When the Fe$_{\mathrm{In}}$ defect in bixbyite indium oxide (Ia$\bar{3}$) (charge +2, spin 3/2, on the In site with 6 O at a mean 2.18 Å, about S6 symmetry, nucleus: In with 6 O at 2.11 to 2.25 Å, 3.84 Å from the atom with the most spin, mean of 6 alike) is calculated with HSE06, the quadrupole coupling eQVzz/h of ¹¹⁵In is -153 MHz, the field-gradient asymmetry η is 0.28, the net spin on the atom (in its Voronoi cell) is 0.002 electrons, the net s spin on the atom (in its PAW sphere) is 0.002 electrons, the net p spin on the atom (in its PAW sphere) is 0.002 electrons and the net d spin on the atom (in its PAW sphere) is -0.001 electrons. We ran HSE06 on the N$_{\mathrm{i}}$ defect in IGZO (P2/m) (Ga and Zn ordered in rows, charge +2, spin 1/2, about Cs symmetry, nucleus: In with 6 O at 2.10 to 2.39 Å, 3.07 Å from the atom with the most spin, mean of 2 alike) (remark: the sign means little, as η is near 1) and found that its quadrupole coupling eQVzz/h of ¹¹⁵In is 196 MHz and its field-gradient asymmetry η is 0.91.